## PtS2Se2Sn (No. 8), 2D sheet, 1 layer
rVV10 results
formation energy: -0.30 eV/atom

## B3W4 (No. 12)
r²SCAN+SOC results
formation energy: -0.21 eV/atom

## CoScZr2 (No. 62)
BEEF-vdW results
remark: doubtful: it includes the strain energy of another functional's geometry
formation energy: -0.18 eV/atom

## ordered InP0.6As0.4 (No. 5)
r²SCAN results
formation energy: -0.38 eV/atom

## AgNi4PtRh3 (No. 8)
r²SCAN results
formation energy: 0.09 eV/atom

## CoNiSi (No. 62)
MACE-MPA-0 (machine-learned potential) results
formation energy: -0.49 eV/atom

## Au3Al2 (R-3m)
OFR2 results
remark: doubtful: it includes the strain energy of another functional's geometry
formation energy: -0.25 eV/atom

## GeO2 (No. 12)
r²SCAN+rVV10 results
formation energy: -1.85 eV/atom
lab value: GeO2 (phase not stated): formation enthalpy -138.7 kcal/mol (crystalline)